[r²SCAN+rVV10] Rb2TeSe (Pnma): average net Bader charge per Rb atom = 0.78 e, average net Bader charge per Te atom = -0.57 e, average net Bader charge per Se atom = -0.98 e
[r2SCAN] hcp In: average net Bader charge per In atom = 0.00 e
[r²SCAN shifted to the HSE06 gap with spin–orbit coupling] Ca5MgTe6 (C2/m): n(0) = 2.49, ε_inf = 6.21, refractive index at 589 nm = 2.70, Δn (long-wavelength limit) = 0.001, birefringence value (Δn) at λ = 589 nm = 0.003, photon energy at which the direct absorption coefficient reaches 1 μm⁻¹ = 2.82 eV
[r2SCAN] AgCrZrS4 (Cm): main component V_zz of the EFG tensor at Zr = -1.41 ×10²¹ V/m², EFG asymmetry parameter η at the Zr site = 0.68, magnitude of C_Q(Zr) = 5.98 MHz, highest NQR transition frequency for Zr = 1.67 MHz
[r2SCAN] Pb2(CO3)(S2O3) (Pnma): elastic shear modulus = 21.0 GPa, Young's modulus = 56.0 GPa, transverse contraction ratio = 0.33, crystallographic density D_x = 5.89 g cm⁻³, K = 56.2 GPa, universal anisotropy index A^U = 0.21 [lab value: density = 5.947 g/cm³ (fassinaite, calculated from lattice parameters, X-ray)]
[r²SCAN+U] Sr2AgCuF8 (P-1): Ag 4d orbital occupancy per atom = 9.3, occupied Ag 4d band centre relative to the VBM = -2.43 eV, Cu 3d orbital occupancy per atom = 9.1, occupied Cu 3d band centre relative to the VBM = -3.17 eV, F 2p orbital occupancy per atom = 5.7, occupied F 2p band centre relative to the VBM = -2.89 eV
[r2SCAN] Cu5Ge2 (R-3m): minimum Cu–Ge interatomic distance = 2.42 angstrom, minimum Cu–Cu interatomic distance = 2.51 angstrom
[r2SCAN] NdFe2Ge2 (I4/mmm): average Bader volume per Nd atom = 19.2 Å³, average Bader volume per Fe atom = 14.0 Å³, average Bader volume per Ge atom = 20.3 Å³
[GW (G₀W₀@r²SCAN)] Sr2Ca2BiSbO (I4mm): calculated E_g (direct) = 1.97 eV, quasiparticle renormalization factor Z at the VBM = 0.78, quasiparticle weight at the conduction band minimum = 0.78, calculated E_g (with SOC) = 1.43 eV, calculated smallest direct gap including spin–orbit coupling (SOC) = 1.55 eV
[r2SCAN] LaCuSi2 (Cmcm): average net Bader charge per La atom = 1.45 e, average net Bader charge per Cu atom = -0.27 e, average net Bader charge per Si atom = -0.59 e
[r²SCAN+rVV10 shifted to the HSE06 gap] Rb2PbSnCl6 (P21/c): refractive index along the a axis at 589 nm = 2.05, refractive index along the b axis at 589 nm = 2.08, n(589 nm, E ⊥ ab) = 2.08
[r2SCAN] La3CuAl (C2/m): Al 3p orbital occupancy per atom = 2.1, mean energy of the filled aluminum 3p states measured from the Fermi level = -1.41 eV
[r²SCAN+rVV10] La3AlCrSe7 (P1): average volume per atom = 25.5 Å³/atom
[r2SCAN] Ca4GeSb (P4/mmm): density of states at the Fermi energy including spin-orbit interaction = 0.45 per eV per atom
[r²SCAN+rVV10] CuRhTe4 (P2/m): C_abs/V of a small sphere in water (400–700 nm) = 16 μm²/μm³, C_abs/V of a small sphere in water (700–1350 nm) = 4.0 μm²/μm³
[r2SCAN] MgIr2Al (P4/mmm): Ir 5d projected DOS at the Fermi level (states/eV per Ir atom) = 0.28, Al 3p projected DOS at the Fermi level (states/eV per Al atom) = 0.17
[r2SCAN] Au4InGa2 (R-3m): Ga 4s orbital occupancy per atom = 1.4, mean energy of the filled gallium 4s states measured from the Fermi level = -6.20 eV, Ga 4p orbital occupancy per atom = 2.0, mean energy of the filled gallium 4p states measured from the Fermi level = -3.94 eV
[r2SCAN] Zr6IrPd (I4/mmm): average net Bader charge per Zr atom = 0.64 e, average net Bader charge per Ir atom = -2.13 e, average net Bader charge per Pd atom = -1.40 e
[HSE06] K2NaPuF8 (I4/mmm): calculated E_g (direct) = 3.70 eV
[r2SCAN] GdPdSb (P63mc): minimum Pd–Sb interatomic distance = 2.76 angstrom, minimum Gd–Pd interatomic distance = 2.95 angstrom
[r2SCAN] Y2Pt3CuGa4 (P-4m2): interband part of Im ε(ω) at a photon energy of 0.5 eV = 99, interband part of Im ε(ω) at a photon energy of 0.75 eV = 61, interband part of Im ε(ω) at a photon energy of 1 eV = 41, interband part of Im ε(ω) at a photon energy of 1.25 eV = 26, interband part of Im ε(ω) at a photon energy of 1.5 eV = 20, interband part of Im ε(ω) at a photon energy of 2 eV = 10
[r²SCAN+rVV10] Na2LaInCl6 (R3): n-type DOS effective mass = 33 m_e, effective density of states in the conduction band at 300 K = 4.9e+21 cm^-3, CB1–CB2 separation = 0.01 eV, effective mass of a hole (m*_h) = 6.4 m_e, m_dh* = 7.7 m_e, effective valence band density of states (300 K) = 5.4e+20 cm^-3
[r²SCAN+U] K2UMoO6 (I4/mmm): K 3p orbital occupancy per atom = 6.0, occupied K 3p band centre relative to the VBM = -12.71 eV, U 6d orbital occupancy per atom = 1.7, occupied U 6d band centre relative to the VBM = -4.26 eV, U 5f orbital occupancy per atom = 2.4, occupied U 5f band centre relative to the VBM = -3.14 eV
[r²SCAN shifted to the HSE06 gap] YCuOS (P21): n(0) = 2.12, ε_inf = 4.50, refractive index at 589 nm = 2.22, Δn (long-wavelength limit) = 0.069, birefringence value (Δn) at λ = 589 nm = 0.068, V_d = 15